{"compound": "rhombohedral ZrHfC2", "space_group": "R-3m", "method": "PET-OMat-S (machine-learned potential)", "cell volume per atom [Å^3/atom]": 12.8}
{"compound": "Mg2Zn2CdO5", "space_group": "Cm", "method": "PBEsol", "cell volume per atom [Å^3/atom]": 12.6}